Q: What does PET-OMat-S (machine-learned potential) give for Nb4CrOsB4 (P4/m)?
A: The Hill-averaged shear modulus G_H is 152.5 GPa, the Hill-averaged Young's modulus is 383.2 GPa, the C11 is 465.2 GPa, the C12 is 145.5 GPa, the C13 is 197.8 GPa and the C33 is 351.4 GPa.

Task: estimate the HSE06+D3(BJ) result for CCl₃F (#62).
Answer: computed E_g (direct) 6.535 eV